Calculated properties

rhombohedral Hf₂Cr₃Mn intermetallic (space group R3̄m), Ta incorporated on the Hf sublattice, 1 of 8 replaced | DFT-PBEsol | substitutional energy: 0.06 eV
monoclinic SrSc₂Te₄ (strontium scandium telluride) (space group P2₁/m), Y incorporated on the Sr sublattice, 1 of 4 replaced | DFT-r2SCAN | lattice parameter along the a axis: 4.245 Å | b-axis lattice constant: 14.60 Å | unit-cell parameter c: 7.235 Å | mean dopant-site bond length (CN = 6): 3.164 Å | change in average atomic volume: -1.940 %
rhombohedral Ta₂NbP₃ (tantalum niobium phosphide) (space group R32), (101̄0) face, slab thickness = 8.2 Å | r²SCAN+SOC (remark: doubtful: it includes the strain energy of another functional's geometry) | E_surf: 2.62 J m⁻²
monoclinic Co₅Ni₂ intermetallic (space group C2/m), (001) face, slab thickness = 5.4 Å | AM05 | net spin moment: 1.48 μB/atom
rock-salt LaS (space group Fm-3m), neutral La vacancy, 32-atom cell | r²SCAN+SOC | electronic DOS in a window of about ±0.4 eV centered on the Fermi energy: 0.513 states/eV per atom
monoclinic CN₃Ti₄ (space group P2/c) | PBEsol+DMFT | largest persistent d-electron local moment in the paramagnet: 0.068 μ_B | largest instantaneous d-shell magnetic moment: 1.454 μ_B | QP mass enhancement: 1.147
triclinic SrPd₂Bi₂ intermetallic (space group P1̄), Sb incorporated on the Bi sublattice (5-fold site), 1 of 12 replaced | DFT-r2SCAN | electronic DOS in a window of about ±0.4 eV centered on the Fermi energy: 0.446 states/eV per atom
PdNi3GeSi (space group P3m1), Zn substituting for Pd, 1 in 6 | r²SCAN+rVV10 | electronic DOS in a window of about ±0.4 eV centered on the Fermi energy: 0.459 states/eV per atom
tetragonal LaPdCuSn₂ intermetallic (space group P4/nmm) | OFR2 (remark: doubtful: it includes the strain energy of another functional's geometry) | formation energy per atom: -0.68 eV atom⁻¹
CoNi3Cu4 (space group R3m), (11-20) surface, 3.7 Å film | DFT-PBEsol | net spin moment: 0.48 μB/atom
tetragonal LaUAs₂ (lanthanum uranium arsenide) (space group P4/mmm), (110) face, slab thickness = 5.9 Å | PBEsol+SOC | electronic DOS in a window of about ±0.2 eV centered on the Fermi energy: 1.605 states/eV per atom | largest local spin magnetic moment μ_spin: 2.125 μ_B | largest orbital moment magnitude on any atom: 3.326 μ_B
(112̄0)-oriented rhombohedral AlB₃N₄ surface (space group R3m), slab thickness = 5.4 Å | DFT-r2SCAN | valence band maximum below the vacuum level: 5.65 eV
orthorhombic Ta₃Cu₂ intermetallic (space group Fmmm) | DFT-r2SCAN | volume per atom: 15.6 Å^3/atom
orthorhombic Re₃PtFe₄ intermetallic (space group Fmm2) | PET-OMat-S (machine-learned potential) | Voigt–Reuss–Hill shear modulus: 144.0 GPa | Hill Young's modulus EH: 365.2 GPa | highest zone-center phonon frequency of the computed cell: 289.7 1/cm | ReFe–PtFe mixing energy (Pmma endmembers as reference): 64.00 meV per atom | Hill-averaged Poisson ratio: 0.268 | longitudinal sound speed in the polycrystalline material: 5.328 km s⁻¹
Ta2Se (space group P4/nmm) | HISS | electronic DOS in a window of about ±0.4 eV centered on the Fermi energy: 0.487 states/eV per atom
Ir2B3 (space group P63/mmc), (10-10) surface, 8.0 Å film | vdW-DF2 (remark: doubtful: it includes the strain energy of another functional's geometry) | E_surf: 1.34 J m⁻²
hexagonal ScZrIn intermetallic (space group P6₃/mmc), Pb incorporated on the In sublattice, 1 of 12 replaced | DFT-PBEsol | substitutional energy: -0.09 eV
tetragonal AsBaPPd₂ (space group I4/mmm), neutral As vacancy, vs. pure elements, 30 atoms/cell | PET-OMat-S (machine-learned potential) | E_f: 1.79 eV
tetragonal Cr₈N (chromium nitride) (space group P4₂/mnm), (100) face, slab thickness = 4.1 Å | DFT-HSE06 | electronic DOS in a window of about ±0.2 eV centered on the Fermi energy: 0.603 states/eV per atom
(110)-oriented antifluorite rubidium oxide surface, slab thickness = 19.0 Å | DFT (LDA) | calculated band gap: 1.33 eV
hexagonal Ca₂LaGa₆ intermetallic (space group P6/mmm), (101̄0) face, slab thickness = 19.1 Å | DFT-r2SCAN | electronic DOS in a window of about ±0.2 eV centered on the Fermi energy: 0.621 states/eV per atom
orthorhombic Li₂ScInTe₄ (lithium scandium indium telluride) (space group Fdd2) | PET-OMAD-S (machine-learned potential) | vt (polycrystal): 1.849 km s⁻¹ | Debye temperature (elastic): 208.6 K
tetragonal Pt₅GaBi intermetallic (space group P4/mmm), Pb incorporated on the Bi sublattice, 1 of 4 replaced | DFT-PBEsol | electronic DOS in a window of about ±0.4 eV centered on the Fermi energy: 0.421 states/eV per atom
(110)-oriented fcc zirconium surface, slab thickness = 4.7 Å | DFT-HSE06 (remark: doubtful: it includes the strain energy of another functional's geometry) | E_surf: 1.68 J m⁻²; vs lab value: Zr (α (hcp), P63/mmc): mean surface energy 1.9 J/m²